Computed values

bare TiN(100) slab, reaction Mo(C6H6)2 → C12H11Mo* + H* (by C-H scission, on the surface's metal atoms), cell footprint 1.16 nm²
functional: rev-vdW-DF2//r²SCAN+rVV10
remark: not checked against measurements; a structure isn't fully relaxed
reaction energy (from the separated reactants to the adsorbed products, with the surface annealed): -2.24 eV